DFT results

According to BLYP, the (0001) facet of hexagonal LaH$_{3}$O$_{3}$ (film thickness 7.6 Å) (remark: doubtful: it includes the strain energy of another functional's geometry) has a surface energy of 0.48 J/m2.
According to hybrid DFT (HSE06), Cr substituting for V in Ta6NbVC4 (P3m1) (1 in 4) (remark: doubtful: the moment doesn't fit the electron count, so bands are partly filled on this k-mesh) has a theoretical gap between filled and empty levels of 0.000 eV, a net spin moment of the cell of 1.5 μB and a largest spin moment on one atom of 2.374 μB.
According to SOGGA, the (110) surface of FeCoNi4 (Pmm2) (6.0 Å film) has a magnetic moment of 1.22 μB/atom.
According to DFT (r2SCAN), a neutral Au vacancy in BaMgAu2Ga (I-4m2) (25-atom cell, from the pure elements) has a formation energy of 1.50 eV.
According to DFT (r2SCAN), a neutral Mo vacancy defect ($\mathrm{Vac_{Mo}}$) (site 1 of 3) in TaWMo$_{6}$ (P4/mmm) (32-atom cell, chemical potentials of the pure elements) has a formation energy of 4.13 eV.
According to r²SCAN+rVV10, Ag replacing Cu ($\mathrm{Ag_{Cu}}$) (next to 3 Au, 5 In and 6 Ni) in Ni$_{5}$AuCu$_{2}$In$_{4}$ (P3m1) (1 out of 6) has a substitution energy of 0.22 eV.
At the HSE06+D3(BJ) level, a free-standing 2D crystal of WMo$_{2}$Se$_{4}$Te$_{2}$ (Cm) (1-layer) (remark: doubtful) shows an electron affinity of 3.98 eV.
According to LAK, a neutral Si vacancy (site 4 of 4) in SnSi7Ge8 (P-42m) (32-atom cell) has a theoretical widest gap near the Fermi level of 0.290 eV and a theoretical gap between filled and empty levels of 0.000 eV.
At the r²SCAN+D3(BJ) level, a neutral Pt vacancy defect ($\mathrm{Vac_{Pt}}$) (site 1 of 2) in ZrTa$_{2}$Pt$_{2}$Se$_{10}$ (P3m1) (cell size N$_{atoms}$ = 45) shows a density of states within about 0.4 eV of the Fermi level of 0.346 states/eV per atom.
At the DFT (r2SCAN) level, CsSrTeF (P4/nmm) shows a formation energy of -2.27 eV/atom.
At the BEEF-vdW level, In replacing Pd ($\mathrm{In_{Pd}}$) (11-fold site) in Pd$_{5}$AuAs (P4/mmm) (1 out of 20) (remark: doubtful: it includes the strain energy of another functional's geometry) shows a substitution energy of -0.08 eV.
At the rev-vdW-DF2 level, a neutral Ta vacancy defect ($\mathrm{Vac_{Ta}}$) in YTaCo$_{4}$B$_{4}$ (P4/mmm) (40-atom cell, chemical potentials of the pure elements) (remark: doubtful: it includes the strain energy of another functional's geometry) shows a formation energy of 3.98 eV.